{"formula": "PrAg2Ge2", "sg": "I4/mmm, #139", "xc": "r²SCAN", "CIE 1976 lightness": 74, "a* coordinate in CIELAB color space": -1, "CIE 1976 b* coordinate": 0.00, "chroma (C*_ab)": 1}
{"formula": "Y3Ga5SnO14", "sg": "P321, #150", "xc": "r²SCAN", "m_e* [m_e]": 0.40}
{"formula": "NaTlMgF6", "sg": "P42nm, #102", "xc": "r²SCAN", "nearest-neighbour Mg–F distance [Å]": 1.99, "nearest-neighbour Tl–F distance [Å]": 2.17, "nearest-neighbour Na–F distance [Å]": 2.22}
{"formula": "FeRh4In3", "sg": "P4/mmm, #123", "xc": "r²SCAN", "iron 3d occupation number per atom": 6.3, "centroid of the occupied Fe 3d PDOS (E_F = 0) [eV]": -4.09, "rhodium 4d occupation number per atom": 8.5, "centroid of the occupied Rh 4d PDOS (E_F = 0) [eV]": -2.62, "indium 5s occupation number per atom": 1.0, "centroid of the occupied In 5s PDOS (E_F = 0) [eV]": -6.98}